| formula | system | theory | remark | result |
|---|---|---|---|---|
| aqueous reaction of H3PO4 with GeF3-NH2 (a model cluster for the oxidised surface of germanium nitride) that breaks the Ge–N bond | associative attack at 1 molar etchant, with 3 more water molecules included explicitly | ωB97M-V/C-PCM//B3LYP-D4 | this method missed its lab check; the change with temperature is unreliable | log10 of the Eyring rate per bond in s⁻¹ (80 °C, 1 mol/L of etchant) -1.4; log10 of the Eyring rate per bond in s⁻¹ (160 °C, 1 mol/L of etchant) 1.3 |
| the aqueous cleavage of the Si-N bond of Si(NHSiH3)3-NH2 (a cluster model of silicon nitride) by NH3 | 3 further explicit waters, etchant at 1 mol/L, associative path | PBE0-D3(BJ)/SMD//B3LYP-D4 | this method missed its lab check; the change with temperature is unreliable; ωB97M-V's Si-N barriers are far below those from measured etch rates | log10 of the Eyring rate per bond in s⁻¹ (80 °C, 1 mol/L of etchant) 0.4 |
| the aqueous cleavage of the Si-Si bond of SiF3-SiH2PH2 (a cluster model of phosphorus-doped silicon) by HF2⁻ | 3 further explicit waters, etchant at 1 mol/L, associative path | ωB97M-V/C-PCM//B3LYP-D4 | this method missed its lab check; the change with temperature is unreliable | log10 of the Eyring rate per bond in s⁻¹ (80 °C, 1 mol/L of etchant) 3.8 |
| aqueous cleavage of the Si-B bond of Si(OH)3-BH3⁻ (a cluster model of boron-doped silicon) by F⁻ | 3 extra explicit H2O, [etchant] = 1 M, dissociative mechanism | LC-ωPBE-D3(BJ)/SMD//B3LYP-D4 | this method missed its lab check; the change with temperature is unreliable; continuum solvation is poor at so high a charge | log10 of the Eyring rate per bond in s⁻¹ (80 °C, 1 mol/L of etchant) -11.7 |